Simulation summary

Formula  System  Functional  Remark  Mean length of the stretching bonds [Å]
amorphous SiO2 with a surface OH density of 4.1 nm⁻²  band of the symmetric Si-O stretch of OH bonded to Si (mixed with the Si-O stretch of OH bonded to Si; one mode per cell), 1.5 nm² supercell  PBEsol  one small patch, and a learned potential made the glass  1.633